| Crystal | Space group | Case | Functional | Remark | Result | experiment |
|---|---|---|---|---|---|---|
| double perovskite barium indium niobate | - | - | r²SCAN | - | formation energy per atom -2.9 eV/atom | - |
| CrB-type HfAl | Cmcm, No. 63 | - | r2SCAN, for the best-conducting or the mean polarisation | above a zero of ε1 at 3.17 eV that is too damped to count | lowest plasmon energy (best-conducting or mean polarization) 17.15 eV | - |
| Dy3GaO6 | Cmc21, No. 36 | - | r2SCAN0 | without LO-TO splitting | highest phonon wavenumber at q = 0 (without LO–TO splitting) 705 cm⁻¹ | - |
| CoNiGa2 | P4/mmm, No. 123 | (103)-oriented surface | r²SCAN | - | surface energy σ 1.6 J/m² | - |
| Sc8C2N3 | C2/m, No. 12 | - | linear response in r2SCAN | - | dimensionless e-ph coupling constant 0.16 | - |
| Sr3Ag4Ga4 | Immm, No. 71 | (310)-oriented surface | r²SCAN | - | surface energy σ 0.8 J/m² | - |
| HfP2S6 | Fdd2, No. 43 | - | r2SCAN+rVV10 | - | magnetic moment 0.0 Bohr magnetons per atom | - |
| In6IrO12 | R-3 | - | r²SCAN | without scattering by spins | κ_L along a at 300 K (BTE, r2SCAN) 3.36 W/mK; lattice thermal conductivity along the b axis at 300 K (BTE, r2SCAN) 3.36 W/mK; κ_L,c(300 K) from DFT (r2SCAN) + phonon BTE 4.64 W/mK; isotropic average of the lattice thermal conductivity tensor at 300 K without isotopic disorder (phonon Boltzmann equation, r2SCAN meta-GGA) 3.79 W/mK; κ_L along the highest-κ direction at 300 K (r2SCAN, BTE) 4.64 W/mK | - |
| TiFeAs | P-62m | - | r²SCAN | - | average volume per atom 14 A^3/atom | - |
| Cs2ZnZrSe4 | Fddd, No. 70 | (011)-oriented surface | r2SCAN+rVV10 | - | surface energy σ 0.2 J/m² | - |
| iridarsenite (iridium diarsenide) | - | - | HSEsol | - | theoretical E_g^dir 1.70 eV; mass per unit volume 11.12 g/cc; energy relative to competing phases -144 meV/atom | density 10.92 g/cm³ (iridarsenite) |
| Zr3Ru | Cmcm, No. 63 | - | r²SCAN | - | formation energy per atom -0.3 eV/atom | - |
| NdBrF2 | R-3m | - | r2SCAN+rVV10 | - | average volume per atom 19 A^3/atom | - |
| calcite-type VBO3 | R-3c | - | derived from Berry phases for the Born charges (r2SCAN+U) | - | largest principal component of the Born dynamical charge on vanadium 3.80 e | - |
| AgZnInTe3 | Cm, No. 8 | (010)-oriented surface | r2SCAN+rVV10 | - | ionization potential 5.3 eV | - |
| KNaNb2O6 | Pm | - | r²SCAN | - | formation energy per atom -2.8 eV/atom | - |
| chalcopyrite lithium indium telluride | - | - | r2SCAN+rVV10 | - | maximum thickness-mode coupling k_t² for longitudinal bulk acoustic waves 0.1 %; d_33,max 2.4 pC/N; largest e_33 over all crystal orientations 0.08 C/m²; max. clamped-film piezoelectric constant e31,f 0.07 C/m²; maximum piezoelectric voltage constant g_33 29.4 mV m/N; highest thin-film figure of merit for energy harvesting (e31,f²/ε) 0.1 GPa | - |
| Ho3Cu6Sn5 | Immm, No. 71 | - | r²SCAN | - | bulk modulus 96 GPa | - |
| Pa3Si | Pm-3m | - | r²SCAN | - | magnetic moment 0.0 Bohr magnetons per atom | - |
| ScIr2B2 | Fddd, No. 70 | - | r²SCAN | - | reflectivity at 58.4 nm (TDDFT) 15.1 %; reflectivity at 30.4 nm (TDDFT) 3.82 %; TDDFT absorption depth at 58.4 nm 7.7 nm; TDDFT absorption depth at 30.4 nm 10.0 nm | - |
| ordered Ge0.125Si0.875 | P-43m, No. 215 | temperature: 300 | Boltzmann equation in PBEsol | - | average lattice thermal conductivity at 300 K from the Boltzmann transport equation (PBEsol) 54.00 W/mK; phonon thermal conductivity κ_ph in the direction where it is lowest, from the Boltzmann equation with the PBEsol functional at 300 K 54.00 W/mK; ratio of κ_ph in the most conductive direction to that in the least conductive (300 K, Boltzmann equation, PBEsol) 1.00; mean frequency-normalised phonon broadening at 300 K from Boltzmann transport with the PBEsol functional 0.41 %; relative contribution of phonon coherences to the lattice thermal conductivity at 300 K (BTE, PBEsol) 0.45 % | - |
| LaRhIn5 | P4/mmm, No. 123 | - | r²SCAN | - | formation energy per atom -0.6 eV/atom | - |
| nordenskiöldine (CaSn(BO3)2) | - | - | r²SCAN | - | theoretical Kane energy at the minimum direct band gap 2.41 eV | - |
| AuPb4 | Ccce, No. 68 | - | r2SCAN, with independent particles | - | imaginary part of the film's refractive index at 193 nm 1.83; n_film(193 nm) 0.57 | - |
| Ni3RhZn4 | Pmmm | - | linear response in r2SCAN | - | dimensionless e-ph coupling constant 0.10 | - |
| ilmenite-type ZnTiO3 | R-3 | - | Boltzmann equation in r2SCAN | - | r2SCAN BTE coherent share of κ_lat at 300 K 9.24 %; lattice thermal conductivity anisotropy κ_max/κ_min at 300 K (r2SCAN) 1.23; lattice thermal conductivity along the least conductive direction at 300 K (r2SCAN) 5.23 W/mK; mean fractional phonon linewidth ⟨Γ/ω⟩ at T = 300 K from r²SCAN 3.2 %; mean κ_lat at T = 300 K obtained by solving the phonon Boltzmann equation with r2SCAN force constants 6.04 W/mK | - |
| tungsten sulfoselenide | P-3m1, No. 164 | - | phonons at Γ and the response to a field (r2SCAN+rVV10) | - | static dielectric constant ε_s (AMSET input) 11.3; effective energy of the polar optical phonons 30 meV | - |
| Nb3B2 | P4/mbm, No. 127 | - | r²SCAN | - | modulus of elasticity in shear 178 GPa; E-modulus 429 GPa | - |
| CsMg4P3 | P4/mmm, No. 123 | - | r²SCAN | - | theoretical energy gap 1.8 eV | - |
| Zn4OSe3 | P-43m, No. 215 | - | r²SCAN | - | mass per unit volume 5.47 g/cc; energy relative to competing phases 123 meV/atom; crystal binding energy relative to isolated atoms 2.96 eV/atom | - |
| Al5As3Se3 | Pmm2, No. 25 | (132)-oriented surface | r2SCAN+rVV10 | - | surface energy σ 0.8 J/m² | - |
| LaCuTeS | P21/c, No. 14 | - | Boltzmann equation in r2SCAN | - | r2SCAN BTE coherent share of κ_lat at 300 K 8.01 %; lattice thermal conductivity anisotropy ratio κ_max/κ_min at 300 K (BTE, r2SCAN) 1.61; smallest principal value of the lattice thermal conductivity tensor at 300 K from the Boltzmann transport equation with r²SCAN 1.39 W/mK; mean relative spectral width of the phonon modes at 300 K from Boltzmann transport theory at the r²SCAN level 2.31 %; avg. lattice thermal conductivity (LTC) at 300 K with the r2SCAN meta-GGA 1.76 W/mK | - |